Simulation summary

Formula; Case; Theory; Remark; Result
amorphous In-Ga oxide (In:Ga = 2:1); "Ga atom (bonded to 4 O; 3.96 Å from the defect) at an O vacancy holding one H (charge +1; as H on metal; the missing O was bonded to 3 In and 1 Ga; nearest metals In at 2.1 Å, Ga at 2.1 Å, In at 2.4 Å, In at 2.6 Å and In at 3.3 Å)"; HSE06 on r²SCAN geometries; "such values missed their lab check; a learned potential made the glass; the sign means little, as η is near 1"; ⁷¹Ga quadrupole coupling C_Q (eQV_zz/h) -12.0 MHz
a-InGaZnO4 obtained at a quenching rate of 270 K ps⁻¹; Ga atom (bonded to 4 O at 1.82 to 1.90 Å), defect-free, quenched sample 1; LAK on r²SCAN geometries; "such values missed their lab check; a learned potential made the glass"; ⁷¹Ga quadrupole coupling C_Q (eQV_zz/h) 15.2 MHz
amorphous In-Ga-Zn-O (In:Ga:Zn = 1:1:2); Ga atom (bonded to 4 O at 1.81 to 1.85 Å), defect-free, quenched sample 4; LAK on r²SCAN geometries; "such values missed their lab check; a learned potential made the glass"; ⁷¹Ga quadrupole coupling C_Q (eQV_zz/h) -13.8 MHz
amorphous In-Ga-Zn-O (In:Ga:Zn = 1:3:2); "Ga atom (bonded to 4 O; 3.01 Å from the defect) at interstitial H (charge -1; as a hydroxyl; nearest metals Zn at 2.2 Å, Ga at 2.5 Å, Ga at 2.7 Å, In at 2.8 Å and Ga at 3.0 Å)"; HSE06 on r²SCAN geometries; "such values missed their lab check; a learned potential made the glass; it may ionize in a larger cell; metals trap two of the electrons, and in HSE06 such forms are almost never as stable as charge +1; includes a lasting rearrangement of the glass"; ⁷¹Ga quadrupole coupling C_Q (eQV_zz/h) -18.6 MHz
amorphous In-Ga-Zn oxide (In:Ga:Zn = 1:2:1); "Ga atom (neighbours O at 1.86, 1.87, 1.88 and 1.93 Å; nearest metal Ga at 2.89 Å; 2.59 Å from the defect) at an O vacancy (charge +2; the missing O was bonded to 1 In and 2 Ga; nearest metals Ga at 2.0 Å, In at 2.4 Å, Ga at 2.6 Å, Zn at 2.6 Å and In at 3.2 Å)"; LAK on r²SCAN geometries; "such values missed their lab check; a learned potential made the glass; includes a lasting rearrangement of the glass"; "⁷¹Ga quadrupole coupling C_Q (eQV_zz/h) 29.1 MHz; η_Q 0.74"
non-crystalline In-Ga oxide of metal composition In:Ga = 1:5; Ga atom (bonded to 6 O at 1.91 to 2.24 Å), defect-free, quenched sample 2; r²SCAN; "such values missed their lab check; a learned potential made the glass"; "⁷¹Ga quadrupole coupling C_Q (eQV_zz/h) -11.7 MHz; η_Q 0.80"
amorphous In-Ga-Zn-O (In:Ga:Zn = 2:1:1); "Ga atom (with a share of the trapped electrons; neighbours O at 1.89, 2.01 and 2.06 Å; nearest metal Ga at 2.63 Å; 1.43 Å from the defect) at an O vacancy (charge 0; the missing O was bonded to 2 Ga and 1 Zn; nearest metals Ga at 1.4 Å, Ga at 1.5 Å, Zn at 2.1 Å, Ga at 2.8 Å and Ga at 3.7 Å)"; LAK on r²SCAN geometries; "such values missed their lab check; a learned potential made the glass"; "⁷¹Ga quadrupole coupling C_Q (eQV_zz/h) -33.2 MHz; η_Q 0.60"
non-crystalline In-Ga oxide of metal composition In:Ga = 1:2; "Ga atom (bonded to 4 O; to 5 O without the defect; 3.72 Å from the defect) at an O vacancy (charge 0; the missing O was bonded to 2 In and 2 Ga; nearest metals Ga at 1.8 Å, In at 1.8 Å, Ga at 2.2 Å, In at 2.8 Å and Ga at 3.5 Å)"; r²SCAN; "such values missed their lab check; a learned potential made the glass; includes a lasting rearrangement of the glass"; "⁷¹Ga quadrupole coupling C_Q (eQV_zz/h) 16.8 MHz; η_Q 0.77"